Simulation summary

Formula	Space group	Case	Theory	Remark	Result
Ga5CoRh4	P4/mmm, tetragonal	(110) surface plane, 8.4 Å thin film	PBEsol	-	calculated band gap 0.0 eV
TlAsS2	P-1, triclinic	sheet, 2 ML	rev-vdW-DF2	-	effective mass of electrons 0.35 m₀
Bi3Pd12Pt	P4/mmm, tetragonal	neutral Pt_Pd center (site 2 of 5), 32 atoms per supercell	r2SCAN+SOC	-	density of states within about 0.4 eV of the Fermi energy 0.688 states/eV per atom
Ir3Ru	P-6m2, hexagonal	Pd_Ir center (next to 12 Ir), site fraction 1/27	r2SCAN+SOC	-	density of states within about 0.4 eV of the Fermi energy 1.010 states/eV per atom
NiNa4TeO6	P-1, triclinic	-	r2SCAN	-	maximum spin magnetic moment on a single atom 1.666 μ_B
Hf3S4Te2	C2/m, monoclinic	-	r2SCAN-L	doubtful: the average over energy may be far from the value at the Fermi level itself, and can even change the other way	density of states within about 0.4 eV of the Fermi energy 0.135 states/eV per atom
VIr5	Cmmm	(100) surface, 5.7 Å film	HSE06	-	calculated band gap 0.0 eV
NbCuAl2	P4/mmm	neutral Cu vacancy, 32-atom cell, from the pure elements	r2SCAN	-	defect formation enthalpy ΔHf 1.7 eV